DFT results

tetragonal ScNi₅In₂ (space group I4/mmm)
functional: PBEsol
D(E) averaged from about 0.2 eV below to about 0.2 eV above E_F: 0.637 states/eV per atom

GeV2C2Sn (space group I-4m2)
functional: HISS
D(E) averaged from about 0.2 eV below to about 0.2 eV above E_F: 0.180 states/eV per atom
spin polarization near the Fermi level: 49.69 %
maximum spin magnetic moment on a single atom: 1.659 Bohr magnetons